An In atom (neighbours O at 2.08, 2.09, 2.14 and 2.15 Å; nearest metal Ga at 3.04 Å; 1.94 Å from the defect) at an O vacancy with one H 3.3 Å away (charge 0; as H on metal; the missing O was bonded to 1 Ga and 3 Zn; the metals nearest to the vacant site are Ga at 1.7 Å, In at 1.9 Å, Zn at 2.2 Å, Ga at 3.3 Å and In at 3.8 Å) in non-crystalline In–Ga–Zn oxide with [In]:[Ga]:[Zn] = 3:2:1 was studied in DFT-r2SCAN (remark: a learned potential made the glass; this form is never the stable one in HSE06), where its spin-up minus spin-down s-electron count in the atomic PAW sphere equals 0.051 electrons, its p-orbital spin population in the atom's PAW sphere equals 0.051 electrons and its d-orbital spin population in the atom's PAW sphere equals 0.013 electrons.
Within ωB97X-D3(BJ), the ligand exchange Rh(hfac)(CO)2 + AlCl3 → RhCl(CO)2 + Al(hfac)Cl2 in the gas phase (hfac: hexafluoroacetylacetonate) is found to have a length of the reacting Rh–O bond in the first reactant of 2.05 Å, a Rh–O Mayer bond order in the first reactant (reacting bond) of 0.74, a q(Rh) (Hirshfeld, reactant 1) of 0.25 e, a separation between the Al and Cl atoms of the second reactant's reacting bond of 2.07 Å, an Al–Cl Mayer bond order in the second reactant (reacting bond) of 1.27 and a Hirshfeld charge of the aluminum atom in the second reactant of 0.54 e.
Within DD-PBE0 on HSE06 geometries, a Zr atom occupying an Al lattice site in w-aluminum nitride (charge state 0, total spin 1/2, point group approx. Cs) is found to have a total aluminum spin population of 0.17 electrons, a total nitrogen spin population of 0.23 electrons and a total zirconium spin population of 0.60 electrons.
Within r2SCAN molecular dynamics, the recoil ejection of H2O from the surface of α-cristobalite SiO2(101) with 4.9 ≡Si–OH per nm² and 0.6 added HCl per nm² (0.7042 eV recoil of H2O as a whole along the outward surface normal, no covalent bonds to the surface, O 0.34 Å below the highest atom, 1.63 nm² cell, 0 K, single trajectory) (remark: may be off, as the trajectory didn't conserve energy well) is found to have a peak restoring force F_max on H2O of 0.40 eV/Å, an outward z-displacement of H2O at the point of maximum force of 0.81 Å, a H2O exit angle relative to the normal as it clears the surface of 14 degrees, an in-plane COM kinetic energy of the outgoing H2O as it escapes the surface of 0.01 eV, a ro-vibrational KE of H2O upon detachment from the surface of 0.01 eV and a kinetic energy in the slab upon escape of the H2O species of 0.02 eV.
A Bi atom occupying a Mg lattice site in magnesium aluminum oxide spinel (Fd-3m, #227) was studied in DD-RSH-CAM (remark: the carriers may be the host's own; a charge may not be stable), where its q_max (stable charge states) equals 3 e.
the protolysis reaction HfF4(g) + CH3CH(CH3)OH(g) → Hf(CH3CH(CH3)O)F3(g) + HF(g) was studied in transition-state theory with Eckart tunneling on r2SCAN-D4//ωB97X-D3(BJ) (remark: the same calculation in ωB97M-V missed its lab check on rates; overstated, as the saddle lies below the reactants), where its log₁₀ of the second-order rate constant (cm³ molecule⁻¹ s⁻¹) in the infinite-pressure limit at 100 °C equals -14.2, its log₁₀ of the second-order rate constant (cm³ molecule⁻¹ s⁻¹) in the infinite-pressure limit at 200 °C equals -13.6, its log₁₀ of the second-order rate constant (cm³ molecule⁻¹ s⁻¹) in the infinite-pressure limit at 300 °C equals -13.7 and its log₁₀ of the second-order rate constant (cm³ molecule⁻¹ s⁻¹) in the infinite-pressure limit at 400 °C equals -13.9.
An O atom (bonded to 1 Ga and 2 Zn; 2.95 Å from the defect) at an O vacancy (charge +2; the missing O was bonded to 2 Ga and 2 Zn; nearest metals Ga at 2.2 Å, Zn at 2.4 Å, Ga at 2.4 Å, Zn at 2.7 Å and Zn at 2.8 Å) in amorphous Ga-Zn oxide (Ga:Zn = 2:1) was studied in DFT-r2SCAN (remark: not checked against measurements; a learned potential made the glass; without the cell's charged background, about 0.2 eV higher per unit of positive charge; with the core hole its sign may differ), where its initial-state ΔBE(O 1s) vs. the O mean in the defect-free film equals 0.10 eV and its defect-induced initial-state shift in the O 1s binding energy of the same atom equals 0.35 eV.
Within DFT-r2SCAN, a substitutional N atom adjacent to a substitutional S atom in cubic diamond (carbon) (charge state +1) (remark: such values missed their lab check; one k-point can split like atoms by about 0.3 eV) is found to have a C 1s core-electron binding energy shift ΔCEBE referenced to defect-free bulk (initial-state model, mean of 3 atoms at a distance of 3.4 Å from the defect centre) of 0.89 eV.
Experimentally, Ti2N (P42/mnm) has a = 4.943, c = 3.036 Å (anti-rutile type, 298 K). Ti2N (P42/mnm) (anti-rutile-type structure) was studied in DFT-r2SCAN, where its length of lattice vector a equals 4.935 Å and its cell parameter along the c axis equals 3.022 Å.
indium and yttrium co-doped zinc blende AlN, 4.17 at.% In and 4.17 at.% Y on the cation sublattice (fully relaxed, single Al44In2Y2N48 SQS) was studied in r2SCAN+rVV10, where its unit-cell volume per cation site equals 21.68 Å3.
the transition state of the gas-phase abstraction RuH2(PF3)4 + H → RuH(PF3)4 + H2 (doublet path) was studied in ωB97X-D3(BJ), where its breaking ruthenium–hydrogen bond distance equals 1.65 Å, its bond order (Mayer) of the Ru–H bond undergoing cleavage equals 0.74, its length of the forming H–H bond equals 1.65 Å and its Mayer bond order of the forming H-H bond equals 0.06.
Within RPBE, grain boundary diffusion of Ge along the Σ5 (210)[001] symmetric tilt grain boundary in fcc Rh (remark: the same calculation in r2SCAN missed its lab check; may depend on the cell's width) is found to have a Ge interstitial(cy) migration barrier along [1-20] of 1.60 eV.